Relaxed structures from a DFT study of Al on Zn's site next to Al on Zn's site in ZnTe (F-43m)

They can include metastable forms and reference structures, such as a clean host or a free molecule. Learned potentials proposed many of the starting structures, and made any amorphous part.

A periodic cell (Al2Te128Zn126), relaxed in DD-r2SCAN (12.7% exact exchange):
256
Lattice="-12.2229 12.2229 12.2229 12.2229 -12.2229 12.2229 12.2229 12.2229 -12.2229" pbc="T T T"
Zn 12.231 9.176 -9.165
Zn 9.175 12.231 -9.165
Te 7.644 7.644 -7.628
Te 13.753 7.64 -7.638
Te 10.694 10.695 -7.641
Te 7.64 13.753 -7.638
Zn 6.109 6.11 -6.105
Zn 12.239 6.116 -6.097
Zn 9.174 9.175 -6.101
Zn 6.115 12.24 -6.097
Zn 12.22 12.22 -6.108
Te 7.638 4.585 -4.576
Te 13.762 4.583 -4.575
Te 4.584 7.639 -4.576
Te 10.697 7.637 -4.581
Te 7.637 10.697 -4.581
Te 4.582 13.762 -4.575
Zn 6.109 3.053 -3.051
Zn 18.334 3.056 -3.056
Zn 3.052 6.11 -3.051
Zn 9.169 6.116 -3.051
Zn 15.283 6.12 -3.051
Zn 6.115 9.169 -3.051
Zn 12.222 9.176 -3.06
Zn 9.176 12.222 -3.06
Zn 6.12 15.283 -3.051
Zn 3.056 18.334 -3.056
Zn 12.236 3.059 -3.043
Zn 3.058 12.236 -3.043
Te 7.641 1.527 -1.527
Te 13.76 1.525 -1.522
Te 4.578 4.578 -1.527
Te 10.699 4.587 -1.527
Te 16.808 4.585 -1.529
Te 1.526 7.641 -1.527
Te 7.64 7.64 -1.524
Te 13.755 7.649 -1.529
Te 4.586 10.7 -1.527
Te 10.697 10.697 -1.532
Te 1.524 13.76 -1.522
Te 7.649 13.755 -1.529
Te 4.585 16.808 -1.529
Zn 12.217 0.006 -0.002
Zn 18.331 0.005 0.004
Zn 3.046 3.046 -0.002
Zn 9.168 3.06 -0.003
Zn 15.284 3.06 0.001
Zn 21.385 3.055 -0.003
Zn 6.109 6.11 -0.003
Zn 12.228 6.121 -0.004
Zn 18.325 6.116 0.003
Zn 3.06 9.168 -0.003
Zn 9.175 9.175 -0.006
Zn 0.006 12.217 -0.002
Zn 6.12 12.229 -0.004
Zn 3.059 15.284 0.001
Zn 0.004 18.331 0.004
Zn 6.116 18.325 0.003
Zn 3.055 21.385 -0.003
Te 13.74 -1.522 1.532
Te 19.877 -1.515 1.52
Te 4.583 1.525 1.522
Te 10.694 1.532 1.526
Te 16.807 1.53 1.531
Te 1.525 4.584 1.522
Te 7.639 4.584 1.524
Te 13.755 4.589 1.523
Te 19.854 4.584 1.521
Te 4.584 7.64 1.524
Te 10.698 7.644 1.524
Te 16.797 7.642 1.533
Te 1.532 10.694 1.526
Te 7.643 10.698 1.524
Te 13.73 10.705 1.511
Te -1.523 13.74 1.532
Te 10.704 13.73 1.511
Te 4.589 13.756 1.523
Te 1.53 16.807 1.531
Te 7.642 16.798 1.533
Te -1.515 19.878 1.52
Te 4.583 19.854 1.521
Zn 3.053 -0.001 3.048
Zn -0.001 3.053 3.048
Zn 6.111 3.055 3.049
Zn 12.231 3.059 3.046
Zn 3.054 6.111 3.049
Zn 9.169 6.116 3.046
Zn 6.116 9.169 3.046
Zn 3.059 12.231 3.046
Zn 12.211 -3.051 3.061
Zn 18.384 -2.983 3.101
Zn 9.162 0.004 3.051
Zn 15.279 0.005 3.056
Zn 18.335 3.058 3.059
Zn 15.268 6.117 3.066
Zn 0.003 9.163 3.051
Zn 12.223 9.174 3.053
Zn -3.051 12.212 3.061
Zn 9.174 12.223 3.053
Zn 0.005 15.279 3.056
Zn 6.117 15.269 3.066
Zn 3.058 18.336 3.059
Zn -2.983 18.384 3.101
Te 13.716 -4.539 4.649
Te 4.58 -1.545 4.561
Te 10.687 -1.522 4.584
Te 16.801 -1.508 4.607
Te 1.521 1.521 4.572
Te 7.637 1.527 4.578
Te 13.751 1.531 4.582
Te -1.545 4.58 4.561
Te 4.58 4.58 4.573
Te 10.706 4.59 4.568
Te 16.806 4.587 4.584
Te 1.526 7.637 4.578
Te 7.643 7.643 4.573
Te 13.734 7.64 4.596
Te -1.522 10.687 4.584
Te 4.59 10.706 4.568
Te 10.689 10.689 4.592
Te -4.54 13.716 4.649
Te 7.64 13.735 4.596
Te 1.53 13.751 4.582
Te -1.509 16.801 4.607
Te 4.587 16.806 4.584
Zn 6.113 -6.109 6.111
Zn 12.204 -6.118 6.137
Zn 9.164 -3.056 6.111
Zn 3.052 -3.048 6.116
Zn 15.281 -3.032 6.148
Zn 6.103 -0.022 6.084
Zn 12.224 0.002 6.109
Zn -3.049 3.053 6.116
Zn 3.052 3.052 6.098
Zn 9.186 3.057 6.083
Zn 15.279 3.06 6.111
Zn -6.11 6.113 6.111
Zn -0.022 6.104 6.084
Zn 6.109 6.11 6.088
Zn 12.197 6.118 6.132
Zn -3.057 9.164 6.111
Zn 3.056 9.187 6.083
Zn 9.161 9.162 6.125
Zn 15.271 9.163 6.117
Zn -6.118 12.204 6.137
Zn 0.002 12.224 6.109
Zn 6.118 12.197 6.132
Zn 12.211 12.212 6.124
Zn -3.032 15.281 6.148
Zn 3.06 15.28 6.111
Zn 9.163 15.272 6.117
Te 7.638 -7.638 7.64
Te 13.748 -7.645 7.645
Te 4.585 -4.58 7.636
Te 1.526 -1.525 7.639
Te 7.635 -1.529 7.633
Te -1.525 1.526 7.639
Te 4.552 1.473 7.599
Te 10.697 1.531 7.632
Te -4.581 4.586 7.636
Te 1.473 4.553 7.598
Te 7.667 4.594 7.599
Te 13.749 4.588 7.636
Te -7.639 7.638 7.64
Te -1.529 7.635 7.633
Te 4.594 7.668 7.599
Te 1.531 10.697 7.632
Te 13.74 10.684 7.649
Te -7.645 13.748 7.645
Te 4.588 13.75 7.636
Te 10.684 13.74 7.649
Te 10.682 -4.581 7.652
Te 13.745 -1.51 7.659
Te 10.652 7.623 7.677
Te -4.582 10.682 7.652
Te 7.622 10.652 7.677
Te -1.51 13.746 7.659
Zn 6.155 2.985 9.012
Zn 2.984 6.156 9.012
Zn 9.154 -6.109 9.178
Zn 12.219 -3.055 9.172
Zn 6.1 -3.045 9.169
Zn 9.171 -0.005 9.153
Zn 2.959 0.056 9.219
Zn 0.056 2.959 9.219
Zn 12.226 3.058 9.158
Zn -3.046 6.1 9.169
Zn 9.084 6.133 9.239
Zn 6.132 9.085 9.239
Zn -6.109 9.154 9.178
Zn -0.005 9.172 9.153
Zn 12.202 9.157 9.172
Zn -3.055 12.22 9.172
Zn 3.058 12.226 9.158
Zn 9.156 12.202 9.172
Te 4.555 4.555 10.411
Te 10.691 -7.639 10.694
Te 7.627 -4.576 10.699
Te 4.561 -1.515 10.678
Te 10.69 -1.525 10.695
Te 7.641 1.541 10.666
Te -1.515 4.562 10.678
Te 10.701 4.594 10.683
Te -4.576 7.628 10.699
Te 1.54 7.641 10.666
Te 13.748 7.636 10.693
Te -7.639 10.691 10.694
Te -1.525 10.691 10.695
Te 4.593 10.701 10.682
Te 10.657 10.657 10.707
Te 7.636 13.748 10.693
Te 1.626 1.627 10.797
Te 7.483 7.484 10.862
Zn 0.052 0.053 12.125
Zn 12.219 -6.111 12.221
Zn 9.161 -3.052 12.223
Zn 3.058 -3.042 12.229
Zn 6.128 -0.015 12.166
Zn 9.217 3.029 12.18
Zn -3.042 3.058 12.229
Zn -0.015 6.128 12.166
Zn 9.097 9.097 12.197
Zn -3.053 9.161 12.223
Zn 3.028 9.218 12.18
Zn -6.112 12.219 12.221
Zn 12.196 12.197 12.218
Al 5.692 5.693 12.612
Al 3.916 3.917 13.001
Te 10.693 -10.695 13.743
Te 10.691 -4.58 13.746
Te 7.631 -1.517 13.747
Te -1.517 7.631 13.747
Te -10.695 10.693 13.743
Te -4.581 10.691 13.746
Te 4.632 1.489 13.802
Te 7.753 4.538 13.823
Te 1.488 4.633 13.802
Te 4.537 7.754 13.823
Zn 9.156 -6.108 15.267
Zn 6.103 -3.053 15.276
Zn 3.004 -0.027 15.299
Zn -0.028 3.004 15.299
Zn 6.184 3.008 15.349
Zn -3.053 6.104 15.276
Zn 3.008 6.184 15.349
Zn -6.109 9.156 15.267
Te 7.635 -4.578 16.801
Te 4.577 -1.527 16.811
Te 1.526 1.527 16.829
Te -1.527 4.577 16.811
Te 4.59 4.591 16.792
Te -4.578 7.636 16.801
Zn 3.068 3.069 18.338
Zn 3.046 -0.006 21.394
Zn -0.007 3.046 21.394
Te 1.512 1.512 22.923

A periodic cell (Al2Te128Zn126, charge +2), relaxed in r2SCAN:
256
Lattice="-12.2286 12.2286 12.2286 12.2286 -12.2286 12.2286 12.2286 12.2286 -12.2286" pbc="T T T"
Zn 12.248 9.216 -9.142
Zn 9.21 12.253 -9.125
Te 7.639 7.639 -7.623
Te 10.7 10.7 -7.62
Te 7.639 13.752 -7.641
Zn 6.099 6.099 -6.096
Zn 12.22 6.122 -6.11
Zn 9.166 9.169 -6.086
Zn 6.113 12.222 -6.102
Te 7.642 4.584 -4.582
Te 13.75 4.591 -4.588
Te 10.699 7.642 -4.577
Te 16.808 7.647 -4.589
Te 7.638 10.699 -4.576
Te 4.586 13.755 -4.586
Te 7.641 16.811 -4.588
Zn 6.117 3.056 -3.05
Zn 12.218 3.063 -3.061
Zn 15.281 6.119 -3.064
Zn 12.231 9.172 -3.051
Zn 3.058 12.225 -3.059
Zn 9.172 12.23 -3.051
Zn 6.114 15.284 -3.06
Zn 3.072 18.33 -3.073
Zn 3.051 6.112 -3.048
Zn 9.167 6.113 -3.05
Zn 6.107 9.166 -3.05
Te 1.539 1.527 -1.528
Te 7.645 1.531 -1.527
Te 13.746 1.532 -1.528
Te 19.867 1.543 -1.53
Te 4.585 4.586 -1.527
Te 10.698 4.586 -1.526
Te 16.815 4.585 -1.527
Te 1.529 7.647 -1.528
Te 7.64 7.642 -1.527
Te 13.759 7.64 -1.527
Te 4.583 10.7 -1.528
Te 10.701 10.7 -1.528
Te 1.529 13.753 -1.528
Te 7.64 13.758 -1.53
Te 4.585 16.815 -1.529
Te 1.54 19.874 -1.529
Zn 6.126 0.005 0.005
Zn 12.215 -0.001 -0.001
Zn 3.072 3.07 0.017
Zn 9.171 3.06 0.003
Zn 15.279 3.054 -0.007
Zn 0.011 6.135 0.015
Zn 6.114 6.116 0.003
Zn 12.232 6.11 -0.003
Zn 3.058 9.175 0.003
Zn 9.172 9.17 -0.005
Zn 0.002 12.223 0
Zn 6.108 12.233 -0.007
Zn 3.052 15.288 -0.008
Zn 9.167 15.287 -0.007
Zn 0.055 0.07 0.071
Te 1.539 -1.529 1.527
Te 7.646 -1.528 1.53
Te 13.746 -1.528 1.531
Te 19.867 -1.532 1.543
Te -1.528 1.546 1.547
Te 4.591 1.531 1.531
Te 10.696 1.529 1.529
Te 16.824 1.524 1.524
Te 1.532 4.592 1.533
Te 7.641 4.589 1.531
Te 13.762 4.581 1.527
Te -1.529 7.649 1.533
Te 4.585 7.645 1.53
Te 10.7 7.64 1.524
Te 1.53 10.699 1.532
Te 7.638 10.701 1.52
Te -1.529 13.75 1.53
Te 4.578 13.761 1.525
Te 1.519 16.823 1.527
Zn 15.293 6.108 3.049
Zn 6.113 9.177 3.046
Zn 12.24 9.158 3.037
Zn 9.167 12.231 3.029
Zn 6.099 15.301 3.039
Zn 3.056 18.352 3.049
Zn 6.118 -3.051 3.056
Zn 12.218 -3.062 3.062
Zn 3.072 0.015 3.07
Zn 9.171 0.002 3.059
Zn 15.279 -0.008 3.054
Zn 0.021 3.083 3.085
Zn 6.12 3.062 3.063
Zn 12.231 3.05 3.05
Zn 18.348 3.06 3.06
Zn -3.052 6.121 3.06
Zn 3.063 6.123 3.065
Zn 9.177 6.113 3.051
Zn 0.002 9.176 3.063
Zn -3.061 12.223 3.06
Zn 3.051 12.236 3.053
Zn -0.009 15.283 3.051
Te 7.643 -4.583 4.584
Te 13.749 -4.589 4.591
Te 4.586 -1.529 4.585
Te 10.698 -1.528 4.585
Te 16.815 -1.528 4.585
Te 1.533 1.532 4.593
Te 7.642 1.53 4.589
Te 13.761 1.526 4.58
Te -1.53 4.591 4.593
Te 4.588 4.59 4.59
Te 10.699 4.58 4.58
Te 16.817 4.582 4.582
Te 1.532 7.645 4.592
Te 7.639 7.648 4.585
Te 13.762 7.64 4.579
Te -1.531 10.699 4.586
Te 4.586 10.7 4.587
Te 10.7 10.7 4.563
Te -4.586 13.755 4.588
Te 1.521 13.761 4.581
Te 7.639 13.761 4.566
Te -1.53 16.824 4.577
Te 4.578 16.821 4.58
Te 1.519 19.873 4.578
Zn 6.1 -6.096 6.1
Zn 12.22 -6.111 6.121
Zn 9.168 -3.051 6.112
Zn 15.28 -3.064 6.119
Zn 3.052 -3.049 6.112
Zn 0.012 0.013 6.135
Zn 6.115 0.002 6.115
Zn 12.231 -0.004 6.109
Zn 15.292 3.049 6.108
Zn -3.052 3.058 6.121
Zn 3.064 3.063 6.123
Zn 9.177 3.051 6.112
Zn -6.108 6.109 6.11
Zn 0.002 6.121 6.122
Zn 6.119 6.112 6.112
Zn 12.25 6.088 6.088
Zn 9.211 9.146 6.068
Zn -3.058 9.17 6.113
Zn 3.05 9.179 6.118
Zn -6.111 12.223 6.116
Zn -0.011 12.234 6.11
Zn 12.248 12.184 6.085
Zn 6.073 12.283 6.073
Zn -3.064 15.289 6.113
Zn 3.035 15.304 6.098
Zn 9.123 15.312 6.089
Te 7.639 -7.623 7.64
Te 10.699 -4.578 7.642
Te 16.806 -4.59 7.647
Te 1.529 -1.529 7.647
Te 7.641 -1.528 7.641
Te 13.759 -1.528 7.64
Te -1.529 1.531 7.649
Te 4.586 1.529 7.645
Te 10.7 1.523 7.639
Te 1.532 4.591 7.645
Te 7.64 4.584 7.647
Te 13.761 4.579 7.639
Te -7.637 7.641 7.641
Te -1.533 7.643 7.643
Te 4.595 7.648 7.648
Te 10.701 7.625 7.625
Te -4.583 10.7 7.642
Te 1.517 10.7 7.64
Te 7.638 10.703 7.629
Te -7.639 13.756 7.645
Te -1.532 13.763 7.639
Te 4.563 13.763 7.638
Te 10.695 13.747 7.654
Zn 9.211 6.068 9.146
Zn 12.284 9.101 9.101
Zn 6.073 15.328 9.118
Zn 12.248 -9.142 9.217
Zn 9.167 -6.086 9.17
Zn 6.109 -3.05 9.167
Zn 12.231 -3.052 9.172
Zn 3.059 0.001 9.175
Zn 9.173 -0.006 9.169
Zn 6.114 3.045 9.177
Zn 12.24 3.037 9.157
Zn 0.002 3.062 9.175
Zn -3.058 6.112 9.169
Zn 3.05 6.117 9.179
Zn -6.103 9.167 9.167
Zn -0.014 9.172 9.172
Zn 6.066 9.188 9.187
Zn -9.145 12.226 9.175
Zn -3.059 12.232 9.17
Zn 3.019 12.24 9.161
Al 9.133 12.244 9.156
Te 10.7 -7.62 10.702
Te 7.639 -4.576 10.7
Te 4.584 -1.529 10.7
Te 10.701 -1.528 10.7
Te 1.53 1.531 10.699
Te 7.639 1.519 10.7
Te -1.531 4.585 10.698
Te 4.586 4.586 10.699
Te 10.7 4.563 10.699
Te -4.583 7.641 10.699
Te 1.517 7.639 10.699
Te 7.638 7.628 10.702
Te -7.63 10.7 10.7
Te -1.534 10.7 10.7
Te 4.552 10.7 10.7
Te 10.7 10.7 10.7
Zn 6.114 -6.102 12.224
Zn 3.059 -3.058 12.226
Zn 9.173 -3.051 12.231
Zn 0.003 -0.001 12.223
Zn 6.109 -0.007 12.234
Zn 9.167 3.029 12.23
Zn 3.052 3.052 12.235
Zn -6.111 6.115 12.222
Zn -0.011 6.108 12.233
Zn 12.248 6.085 12.184
Zn -9.145 9.175 12.225
Zn -3.058 9.169 12.231
Zn 3.019 9.16 12.24
Al 9.133 9.156 12.244
Zn 6.066 12.212 12.213
Zn 9.211 -9.125 12.255
Zn 6.073 6.072 12.282
Te -1.529 1.529 13.749
Te 10.695 7.653 13.747
Te 7.64 -7.641 13.753
Te 4.587 -4.586 13.756
Te 1.53 -1.528 13.753
Te 7.641 -1.529 13.759
Te 4.579 1.525 13.761
Te -4.586 4.587 13.754
Te 1.521 4.58 13.759
Te 7.639 4.566 13.761
Te -7.639 7.644 13.756
Te -1.532 7.638 13.761
Te 4.563 7.637 13.763
Zn 6.115 -3.059 15.285
Zn 3.052 -0.008 15.289
Zn -0.009 3.05 15.282
Zn 6.099 3.039 15.301
Zn -3.064 6.112 15.288
Zn 3.035 6.096 15.303
Zn 9.123 6.089 15.312
Zn 6.073 9.117 15.327
Te 7.642 -4.587 16.812
Te 4.586 -1.528 16.815
Te 1.519 1.527 16.823
Te -1.53 4.576 16.823
Te 4.578 4.579 16.821
Zn 3.072 -3.073 18.331
Zn 3.056 3.049 18.352
Te 1.54 -1.528 19.874
Te 1.518 4.577 19.874

A periodic cell (Al2Te128Zn126), relaxed in r2SCAN:
256
Lattice="-12.2286 12.2286 12.2286 12.2286 -12.2286 12.2286 12.2286 12.2286 -12.2286" pbc="T T T"
Zn 12.237 9.18 -9.168
Zn 9.179 12.237 -9.168
Te 7.647 7.648 -7.633
Te 13.759 7.644 -7.641
Te 10.699 10.699 -7.645
Te 7.643 13.76 -7.641
Zn 6.112 6.113 -6.108
Zn 12.245 6.119 -6.098
Zn 9.178 9.178 -6.104
Zn 6.118 12.246 -6.098
Zn 12.225 12.226 -6.111
Te 7.642 4.587 -4.579
Te 13.769 4.585 -4.577
Te 4.586 7.642 -4.579
Te 10.702 7.641 -4.583
Te 7.641 10.702 -4.583
Te 4.584 13.769 -4.577
Zn 6.112 3.054 -3.053
Zn 18.342 3.058 -3.057
Zn 3.053 6.112 -3.053
Zn 9.173 6.118 -3.053
Zn 15.29 6.124 -3.052
Zn 6.118 9.173 -3.053
Zn 12.227 9.18 -3.061
Zn 9.18 12.228 -3.061
Zn 6.123 15.291 -3.052
Zn 3.057 18.342 -3.057
Zn 12.242 3.06 -3.044
Zn 3.06 12.242 -3.044
Te 7.644 1.527 -1.528
Te 13.766 1.525 -1.522
Te 4.579 4.58 -1.527
Te 10.704 4.589 -1.528
Te 16.815 4.588 -1.529
Te 1.527 7.645 -1.528
Te 7.643 7.644 -1.525
Te 13.761 7.653 -1.529
Te 4.589 10.705 -1.528
Te 10.702 10.703 -1.533
Te 1.525 13.766 -1.522
Te 7.653 13.762 -1.529
Te 4.587 16.816 -1.529
Zn 12.221 0.007 -0.002
Zn 18.339 0.005 0.004
Zn 3.047 3.047 -0.002
Zn 9.172 3.062 -0.003
Zn 15.291 3.061 0.001
Zn 21.395 3.057 -0.003
Zn 6.112 6.112 -0.003
Zn 12.234 6.124 -0.004
Zn 18.333 6.119 0.004
Zn 3.061 9.172 -0.003
Zn 9.179 9.18 -0.007
Zn 0.006 12.222 -0.002
Zn 6.123 12.235 -0.004
Zn 3.061 15.291 0.001
Zn 0.005 18.339 0.004
Zn 6.119 18.333 0.004
Zn 3.056 21.395 -0.003
Te 13.744 -1.522 1.534
Te 19.886 -1.515 1.522
Te 4.585 1.526 1.523
Te 10.698 1.533 1.527
Te 16.814 1.531 1.532
Te 1.526 4.586 1.523
Te 7.643 4.587 1.525
Te 13.762 4.591 1.524
Te 19.863 4.586 1.522
Te 4.586 7.643 1.525
Te 10.703 7.648 1.524
Te 16.805 7.646 1.534
Te 1.533 10.699 1.527
Te 7.648 10.703 1.524
Te 13.736 10.711 1.511
Te -1.522 13.745 1.534
Te 10.71 13.736 1.511
Te 4.591 13.762 1.524
Te 1.53 16.815 1.532
Te 7.645 16.805 1.534
Te -1.515 19.886 1.522
Te 4.585 19.863 1.522
Zn 3.054 -0.001 3.05
Zn -0.001 3.054 3.05
Zn 12.237 3.061 3.047
Zn 9.174 6.119 3.047
Zn 6.119 9.174 3.047
Zn 3.061 12.237 3.047
Zn 12.216 -3.052 3.063
Zn 18.39 -2.983 3.103
Zn 9.166 0.004 3.052
Zn 15.285 0.005 3.058
Zn 6.114 3.056 3.05
Zn 18.344 3.059 3.061
Zn 3.056 6.114 3.05
Zn 15.276 6.12 3.068
Zn 0.003 9.167 3.052
Zn 12.229 9.179 3.054
Zn -3.052 12.217 3.063
Zn 9.179 12.23 3.054
Zn 0.005 15.286 3.058
Zn 6.12 15.276 3.068
Zn 3.059 18.344 3.061
Zn -2.984 18.391 3.103
Te 4.581 -1.546 4.563
Te 10.692 -1.522 4.587
Te 16.808 -1.508 4.611
Te 1.521 1.521 4.574
Te 7.64 1.527 4.58
Te 13.757 1.532 4.585
Te -1.547 4.582 4.563
Te 4.582 4.582 4.575
Te 10.711 4.592 4.569
Te 16.814 4.59 4.586
Te 1.527 7.64 4.58
Te 7.647 7.647 4.575
Te 13.74 7.644 4.599
Te -1.522 10.692 4.587
Te 4.592 10.711 4.569
Te 10.694 10.694 4.594
Te 7.644 13.741 4.599
Te 1.531 13.758 4.585
Te -1.508 16.808 4.611
Te 4.589 16.814 4.586
Te 13.722 -4.541 4.652
Te -4.541 13.722 4.652
Zn 6.115 -6.112 6.114
Zn 12.209 -6.121 6.14
Zn 9.168 -3.058 6.115
Zn 3.054 -3.05 6.119
Zn 6.106 -0.023 6.087
Zn 12.23 0.002 6.112
Zn -3.05 3.054 6.119
Zn 3.053 3.053 6.101
Zn 9.192 3.057 6.085
Zn 15.286 3.062 6.114
Zn -6.112 6.116 6.114
Zn -0.023 6.106 6.087
Zn 6.112 6.113 6.09
Zn 12.203 6.121 6.135
Zn -3.058 9.168 6.115
Zn 3.057 9.192 6.085
Zn 9.165 9.166 6.127
Zn 15.279 9.167 6.12
Zn -6.121 12.21 6.14
Zn 0.001 12.23 6.112
Zn 6.12 12.203 6.135
Zn 12.217 12.218 6.127
Zn 3.061 15.287 6.114
Zn 9.167 15.279 6.12
Zn 15.288 -3.033 6.152
Zn -3.034 15.288 6.152
Te 7.641 -7.642 7.644
Te 13.754 -7.649 7.649
Te 4.587 -4.582 7.64
Te 1.526 -1.526 7.642
Te 7.638 -1.529 7.637
Te -1.526 1.527 7.642
Te 4.553 1.471 7.601
Te 10.702 1.532 7.635
Te -4.583 4.588 7.64
Te 1.471 4.553 7.601
Te 7.671 4.595 7.6
Te 13.756 4.59 7.64
Te -7.642 7.642 7.644
Te -1.53 7.638 7.637
Te 4.595 7.672 7.6
Te 1.531 10.702 7.635
Te -7.649 13.754 7.649
Te 4.59 13.756 7.64
Te 10.686 -4.583 7.656
Te 13.752 -1.51 7.663
Te 10.656 7.626 7.681
Te -4.584 10.687 7.656
Te 7.626 10.656 7.681
Te 13.746 10.689 7.653
Te 10.689 13.746 7.653
Te -1.51 13.752 7.663
Zn 6.158 2.984 9.013
Zn 2.984 6.158 9.013
Zn 9.158 -6.111 9.183
Zn 12.225 -3.056 9.176
Zn 6.102 -3.046 9.174
Zn 9.175 -0.004 9.158
Zn 2.958 0.056 9.224
Zn 0.055 2.958 9.224
Zn 12.232 3.059 9.162
Zn -3.047 6.103 9.174
Zn 9.091 6.131 9.241
Zn 6.131 9.091 9.241
Zn -6.112 9.158 9.183
Zn -0.005 9.175 9.158
Zn 12.207 9.16 9.177
Zn -3.057 12.225 9.176
Zn 3.059 12.232 9.162
Zn 9.16 12.208 9.177
Te 4.554 4.554 10.409
Te 10.696 -7.643 10.699
Te 7.631 -4.578 10.705
Te 4.563 -1.515 10.683
Te 10.695 -1.525 10.7
Te 7.644 1.542 10.671
Te -1.515 4.563 10.683
Te 10.706 4.595 10.688
Te -4.578 7.631 10.705
Te 1.542 7.645 10.671
Te 13.755 7.64 10.698
Te -7.643 10.696 10.699
Te -1.526 10.696 10.7
Te 4.594 10.707 10.688
Te 10.661 10.661 10.712
Te 7.639 13.755 10.698
Te 1.63 1.631 10.805
Te 7.489 7.489 10.865
Zn 0.053 0.053 12.129
Zn 12.225 -6.114 12.226
Zn 9.166 -3.054 12.229
Zn 3.059 -3.043 12.235
Zn 6.132 -0.016 12.173
Zn 9.222 3.029 12.188
Zn -3.043 3.06 12.235
Zn -0.016 6.132 12.173
Zn 9.102 9.103 12.207
Zn -3.054 9.166 12.229
Zn 3.028 9.223 12.188
Zn -6.115 12.225 12.226
Zn 12.202 12.202 12.224
Al 5.715 5.715 12.592
Al 3.934 3.935 13.017
Te 10.698 -10.7 13.75
Te -10.7 10.698 13.75
Te 10.696 -4.583 13.753
Te 7.635 -1.519 13.754
Te 4.635 1.488 13.808
Te 7.759 4.537 13.832
Te 1.488 4.636 13.808
Te -1.519 7.636 13.754
Te 4.537 7.76 13.832
Te -4.583 10.696 13.753
Zn 9.159 -6.111 15.274
Zn 6.106 -3.054 15.283
Zn 3.007 -0.027 15.306
Zn -0.028 3.007 15.306
Zn -3.055 6.107 15.283
Zn -6.112 9.16 15.274
Zn 6.186 3.007 15.356
Zn 3.006 6.186 15.356
Te 7.639 -4.58 16.81
Te 4.579 -1.528 16.819
Te 1.527 1.527 16.837
Te -1.528 4.579 16.819
Te 4.592 4.593 16.799
Te -4.581 7.639 16.81
Zn 3.07 3.07 18.346
Zn 3.047 -0.007 21.404
Zn -0.007 3.047 21.404
Te 1.512 1.512 22.933
